Computed values

HSE12+SOC predicts that trigonal Li-Th-Bi compound Li$_{2}$ThBi$_{2}$ in P-3m1, #164 (at a pressure of 1 GPa) has a calculated band gap of 0.15 eV.

r2SCAN predicts that TaAgGa2 in P4/mmm (on the lattice of TaCuGa2) has a calculated band gap of 0.00 eV.

rVV10 predicts that C2H10N2O5 in P21212 (at 2 GPa) has a calculated band gap of 3.25 eV.

HSE06 predicts that rhombohedral strontium silver chloride SrAgCl$_{6}$ in R-3m, #166 has a calculated band gap of 0.00 eV.

r2SCAN predicts that monoclinic hafnium tin oxide HfSn$_{3}$O$_{8}$ in P2, #3 has a calculated band gap of 3.02 eV.

HSE06 gives cubic Nb in Im-3m, #229 (-1% uniaxial strain parallel to [001]) a calculated band gap of 0.00 eV. When unstrained Nb (Im-3m) is measured, the band gap is 0 eV (a metal, no gap).

CAM-B3LYP gives trigonal W$_{3}$S$_{2}$Se$_{2}$Te$_{2}$ in P3m1, #156 a calculated band gap of 3.49 eV.

HSE06 predicts that Sn2CdS3 in I4/mmm (I4/mmm order) has a calculated band gap of 0.00 eV.

rVV10 predicts that monoclinic C$_{12}$H$_{4}$Cl$_{4}$S$_{4}$ in P2$_{1}$/c, #14 (at a pressure of 3 GPa) has a calculated band gap of 2.02 eV.

sX-LDA predicts that orthorhombic magnesium gallium telluride MgGa$_{2}$Te$_{4}$ in Ama2, #40 has a calculated band gap of 0.63 eV.

PBEsol+D3(BJ) gives hexagonal strontium gold zinc antimonide Sr$_{2}$AuZn$_{2}$Sb$_{3}$ in P6$_{3}$/mmc, #194 (at a pressure of 0.5 GPa) a calculated band gap of 0.00 eV.

DD-r2SCANH predicts that rhombohedral lithium tantalum oxide LiTaO$_{2}$ in R3m, #160 has a calculated band gap of 2.89 eV.